The etch step (*N)3SiF + H2O(g) → (*N)2SiF(OH) + *NH (H2O breaking the Si-N back bond) on a-Si₃N₄ (4.3 F nm⁻², 4.3 NH nm⁻²) (site: Si, initial bonds: F 1.58 Å, N 1.73 Å, N 1.77 Å, N 1.80 Å, bond broken: 1.80 Å, cell area: 1.16 nm²) was studied in r2SCAN+rVV10 (remark: one patch of a glass that a learned potential made; one site of one small amorphous model; the surface is metastable, as it has a lower form), where its highest occupied orbital energy of the initial slab on the absolute vacuum scale equals -6.24 eV, its lowest unoccupied orbital energy of the initial slab on the absolute vacuum scale equals -2.20 eV, its change Δp in the outward component of the cell's electric dipole moment from the starting surface to the activated complex equals 0.03 e Å and its Hirshfeld (stockholder) charge of the reacting nitrogen atom in the activated complex equals -0.37 e.
Within scalar-relativistic PBE0, the Os + Pt system (two neutral atoms in free space) (lowest state found, head-on (180° c.m. scattering), c.m. energies) (remark: not checked against measurements) is found to have a classical turning point at 1000 eV of 0.775 Å and a classical turning point at 3000 eV of 0.587 Å.
fcc Cu(111) with 4.5 nm⁻² of Cl, randomly deposited and then annealed (arithmetic mean, n = 2 samples, simulation cell 89 Å² in area) was studied in r²SCAN (remark: not checked against measurements), where its share of surface-reflected electrons that conserve k∥ equals 0.51 and its proportion of electrons scattered into another band on reflection equals 0.00.
Within ωB97M-V without VV10//ωB97X-D3(BJ), gaseous CoCp(CO)(N2) (name: carbonyl(cyclopentadienyl)(dinitrogen)cobalt) (remark: not checked against measurements; a ground state's spin is unsure) is found to have an isotropic static electronic polarizability of 16.4 Å3.
As incorporated on the C sublattice (AsC) in 3C-SiC (charge state +1, free-carrier scattering neglected, defect concentration 1 × 10²⁰ cm⁻³) was studied in r2SCAN + T-matrix and Boltzmann transport (remark: this method missed its lab check on dopants that give free carriers; the defect's scattering is probably a little low; may not be converged in the phonon mesh), where its phonon thermal conductivity at 200 K equals 321 W/m-K, its phonon thermal conductivity at 400 K equals 177 W/m-K and its phonon thermal conductivity at 600 K equals 126 W/m-K.
Within TASK on r2SCAN geometries, In2O3 (Ia-3) with Ge on 3.12% of the In sites (9.5×10²⁰ cm⁻³) (periodic array of neutral dopants, site beside 6 O, at the undoped r2SCAN lattice, site symmetry -3, no spin-orbit coupling) (remark: not checked against measurements; another form is close in energy, and other methods may prefer it) is found to have a number of conduction electrons per impurity atom of 1.
Within scalar-relativistic MP2, the Ag + Ir system (two neutral atoms in free space) (collision treated classically, repulsive wall only, lowest state found, as a function of relative translational energy) (remark: not checked against measurements) is found to have a diffusion cross section at 100 eV of 5.29 Å² and a diffusion cross section at 300 eV of 3.49 Å².
a single Cu adatom at a close-packed step of W(110) was studied in r2SCAN+rVV10 (remark: the slab's magnetism may be an artefact), where its adatom energy at the step bottom relative to the terrace equals -0.507 eV.
Within GGA-PBEsol, PdAl2 (Fm-3m) (remark: not checked against measurements) is found to have a square of the Drude plasma energy, (ħω_p)² of 70.1 eV².
Randomly placed interstitial C atoms in Ir (Fm3̄m, #225) (c = 2.9/100 per lattice site) was studied in r2SCAN on PBEsol geometries, where its approximate Ir share of the projected DOS at the Fermi level equals 100 % and its approximate C share of the projected DOS at the Fermi level equals 0.0 %.
Within RPBE//r2SCAN+rVV10, the reaction Al* + 3 F* + 2 Si(CH3)3(OCH3)(g) → Al vacancy + AlF(OCH3)2(g) + 2 SiF(CH3)3(g) at a top Al atom (originally bonded to 4 F and 2 O) on AlOF in amorphous form (reconstructed surface, 1.39 nm² cell) (remark: r2SCAN+rVV10 missed its lab check on which materials etch; one site of one small amorphous model) is found to have an energy of the overall reaction per atom removed of 2.88 eV.
An In atom (bonded to 6 O at 2.05 to 2.45 Å) in amorphous mixed oxide of indium, gallium and zinc in the atomic proportions 2:1:1 (quenched structure 3, no defects) was studied in r2SCAN with semicore states (remark: such values missed their lab check, which had only other elements; a learned potential made the glass), where its quadrupole coupling constant C_Q of ¹¹⁵In equals 343 MHz.
An O atom (bonded to 1 In, 1 Ga and 2 Zn; 2.82 Å from the defect) at interstitial H (charge -1; as H on metal; nearest metals Zn at 1.7 Å, Ga at 1.8 Å, In at 2.6 Å, Ga at 3.2 Å and Zn at 3.2 Å) in amorphous mixed oxide of indium, gallium and zinc in the atomic proportions 3:1:2 was studied in r²SCAN (remark: such values missed their lab check; a learned potential made the glass; usually not the lowest form at this charge; the sign means little, as η is near 1), where its oxygen-17 quadrupolar coupling C_Q equals -2.54 MHz and its quadrupolar asymmetry equals 0.95.
Within r²SCAN, a Ga atom (bonded to 4 O; 3.88 Å from the defect) at an O vacancy holding one H (charge +1; as H on metal; the missing O was bonded to 1 In and 2 Zn; nearest metals Zn at 1.8 Å, In at 2.0 Å, Zn at 2.8 Å, Zn at 2.9 Å and Zn at 3.0 Å) in amorphous In-Ga-Zn oxide (In:Ga:Zn = 1:1:2) (remark: not checked against measurements; a learned potential made the glass; without the cell's charged background, about 0.2 eV higher per unit of positive charge; with the core hole its sign may differ) is found to have an initial-state chemical shift of the Ga 1s binding energy from its mean in the defect-free film of 0.09 eV and an initial-state Ga 1s core-level binding energy shift relative to the same atom in the defect-free structure of -0.03 eV.
The reaction Si-C + NH3 → Si-NH2 + H-C of one molecule with one Si-C bond in amorphous silicon oxycarbide with 9% C and no H (modelled as Si42C10O64) (at one 2.05 Å bond picked for a low transition state, with the attacked Si bonded to 2 O and 2 C, and the leaving C to 4 Si at angles of 100°, 101° and 113° to the bond) was studied in PBE0-D3(BJ) on r2SCAN+rVV10 geometries (remark: the glass is a bond-switching model), where its theoretical Eg(Γ) before the molecule arrives equals 6.71 eV, its theoretical reactant-state energy gap of the cell at the Gamma point (molecule alongside) equals 6.45 eV, its theoretical zone-centre energy gap of the cell at the reaction's saddle point equals 5.59 eV and its theoretical Eg(Γ) of the product cell equals 6.59 eV.
An In atom (bonded to 6 O; 3.50 Å from the defect) at an O vacancy holding two H (charge +2; as one H on metal and a hydroxyl; the missing O was bonded to 1 In and 2 Ga; nearest metals Ga at 1.8 Å, Ga at 1.9 Å, In at 2.4 Å, Ga at 3.4 Å and In at 3.8 Å) in amorphous indium gallium oxide with an atomic In:Ga ratio of 1:1 was studied in r²SCAN (remark: not checked against measurements; a learned potential made the glass; without the cell's charged background, about 0.2 eV higher per unit of positive charge; with the core hole its sign may differ), where its initial-state chemical shift of the In 1s binding energy from its mean in the defect-free film equals -0.26 eV and its initial-state In 1s core-level binding energy shift relative to the same atom in the defect-free structure equals 0.01 eV.
Within HSE06-D3(BJ)//r2SCAN+rVV10, the reaction O-H* + Hf(NMe2)4 → O-Hf(NMe2)3* + HNMe2 (Hf(NMe2)4 = tetrakis(dimethylamido)hafnium) at a full inhibitor layer of hexanethiol (bound by HexSH + OH* → C6H13S* + H2O; 4.2 per nm²) on a-HfO₂ slab with 6.7 surface OH per nm² (surface cell area 1.19 nm²) (remark: not checked against measurements; a higher saddle may lie on the way; one patch of a glass that a learned potential made; the top may be a constrained point on the way into the layer) is found to have a transition-state energy relative to the separated reactants of 1.96 eV and a TS energy on the inhibited surface relative to that on the uninhibited surface, each at its best site of 4.02 eV.
a zero-bias MIM junction of FE ZrO₂(001) (Pca2_1) with Ru(0001) on both sides (film thickness: 8 cation planes, electrodes: hcp Ru strained to the film, interfaces: abrupt, single domain, P reference: cubic fluorite) was studied in r2SCAN+rVV10 (remark: the same calculation in HSE06 missed its lab check; the electrode is strained by up to 5.5%), where its electron barrier Φe at the interface with negative bound polarization charge equals 1.98 eV, its electron injection barrier at the electrode to which the polarization points equals 2.18 eV, its hole barrier height for polarization directed away from the interface equals 2.43 eV and its φBp at the interface where P points from the film into the electrode equals 2.24 eV.
Within B2GP-PLYP-D3(BJ)//ωB97X-D3(BJ), the gas-phase dissociation TiCpMe3 → TiCpMe2 + CH3 (remark: not checked against measurements) is found to have a bond dissociation energy at 0 K of 2.47 eV.
Within one-shot HSE06 on r2SCAN+rVV10 orbitals and geometries, a free-standing (112) film of 8 cation layers cut from tetragonal (P42/nmc) Hf0.5Zr0.5O2 (indexed on a 3.6 × 3.6 × 5.2 Å cell, Hf and Zr in alternate planes, with 3 × (O replaced by 2 F) on each face per 37 Å² cell) (remark: not checked against measurements; the film left that phase as it relaxed, and what it became depends on the search; rough, as the bare film leaves this phase) is found to have an E(products) − E(reactants) per O replaced by 2 F when the clean slab reacts with HF and liberates H₂O of -1.961 eV.
Al₃Y (P6₃/mmc, #194) (Y-rich by 0.2 at.%) was studied in r2SCAN + transition-state theory with r2SCAN vibrations (remark: this method missed its lab check on diffusion in compounds; a lower path may exist), where its activation energy for net-transport (non-tracer) diffusion of whole formula units along the c axis at 300 °C equals 1.79 eV, its log10[Df.u. (cm² s⁻¹)] for net mass transport, not tracer diffusion, at 100 °C, ∥ c equals -26.7, its log10[Df.u. (cm² s⁻¹)] for net mass transport, not tracer diffusion, at 300 °C, ∥ c equals -18.2, its log10[Df.u. (cm² s⁻¹)] for net mass transport, not tracer diffusion, at 400 °C, ∥ c equals -15.9, its pre-exponential term of the formula-unit diffusion coefficient for net transport in the c direction (not a tracer diffusivity) equals 0.003 cm²/s and its c-axis activation volume for net diffusive transport of whole formula units (not tracer diffusion) equals 0.75 atomic volumes.
Heusler MgNi₂Sn (r2SCAN-relaxed structure) was studied in r2SCAN + Boltzmann transport with a constant mean free path (remark: this method missed its lab check), where its nH(295 K) from the magnitude of the mean Hall coefficient equals 9.89 ×10²² cm⁻³ and its μH/λ at 295 K (mean free path λ in nm) equals 0.769 cm2/V·s.
gaseous MoSCl⁺ (cation of: chlorosulfidomolybdenum) was studied in ωB97M-V//ωB97X-D3(BJ), where its lowest-energy spin multiplicity equals 3.
Within LAK on r2SCAN geometries, an O atom (bonded to 1 Ga and 2 Zn; 2.83 Å from the defect) at interstitial H (charge -1; as H on metal; nearest metals In at 1.7 Å, Zn at 3.0 Å, Ga at 3.2 Å, Zn at 3.4 Å and Zn at 3.5 Å) in a-InGaZnO₄ obtained at a quenching rate of 270 K ps⁻¹ (remark: such values missed their lab check; a learned potential made the glass; usually not the lowest form at this charge) is found to have an oxygen-17 quadrupolar coupling C_Q of 4.39 MHz.